First-principles data

Task: estimate the r²SCAN result for the manganese interstitial in ferroelectric orthorhombic ZrO2 (remark: a lower state may be missing).
Answer: μ_Mn in the PAW sphere at defect charge state q = +1 1.88 μB and μ_Mn in the PAW sphere at defect charge state q = -2 1.63 μB

Task: estimate the r²SCAN result for the manganese interstitial in alpha-Si3N4 (remark: a lower state may be missing).
Answer: μ_Mn in the PAW sphere at defect charge state q = 0 3.05 μB and μ_Mn in the PAW sphere at defect charge state q = -4 1.25 μB

Task: estimate the r²SCAN result for Mn on Si's site in 4H-SiC (space group P63mc) (on the 2a site with 4 C neighbours at a mean 1.88 Å).
Answer: μ_Mn in the PAW sphere at defect charge state q = -1 3.46 μB and μ_Mn in the PAW sphere at defect charge state q = -2 3.99 μB

Task: estimate the r²SCAN result for the manganese interstitial in sinoite (Si2ON2) (remark: a lower state may be missing).
Answer: μ_Mn in the PAW sphere at defect charge state q = -1 3.66 μB and μ_Mn in the PAW sphere at defect charge state q = -2 1.58 μB